crystal, space group, method, heat of formation [eV per atom]
ScAlPAs, Cc, PET-OMat-S (machine-learned potential), -0.68